DFT results

| Crystal | Symmetry | Case | Functional | Remark | Surface energy γ [J m⁻²] |
|---|---|---|---|---|---|
| FeGa₆Y₂ | Fm3̄m | (111) surface, 14.8 Å film | GGA-PBEsol | - | 1.21 |
| Sn₂SrTe₃ | Immm | (010) surface, 9.6 Å film | GGA-PBEsol | - | 0.30 |
| MoNi₂Zn | P4/mmm | (110) surface, 5.6 Å film | BEEF-vdW | doubtful: it includes the strain energy of another functional's geometry | 2.18 |
| CRb | Pnma | (010) surface, 7.0 Å film | AM05 | doubtful: it includes the strain energy of another functional's geometry | 0.31 |
| Pd4BiAs3 | Imm2 | (010) surface, 6.0 Å film | optB88-vdW | doubtful: it includes the strain energy of another functional's geometry | 1.15 |
| Cs₂I₆Th | P3̄m1 | (101̄0) surface, 21.7 Å film | GGA-PBEsol | - | 0.07 |
| AlIn₂ | C2/c | (001) surface, 13.3 Å film | PET-MAD-S 1.6 (machine-learned potential) | doubtful | 0.50 |
| ordered In₀.₅Al₀.₅Se | P1̄ | (010) surface, 10.1 Å film | r²SCAN | - | 0.14 |
| ordered In₀.₂Ga₀.₈P₀.₄Sb₀.₆ | R3m | (112̄0) surface, 8.4 Å film | r²SCAN | - | 0.54 |
| GeMg₂O₄ | Pbam | (110) surface, 8.9 Å film | GGA-PBEsol | - | 1.76 |
| Ni₂ScZr₂ | P4/mbm | (100) surface, 3.6 Å film | GGA-PBEsol | - | 1.99 |
| MgPb₂SSe₂ | P3m1 | (112̄0) surface, 8.2 Å film | r2SCAN+rVV10+SOC | doubtful: it includes the strain energy of another functional's geometry | 0.41 |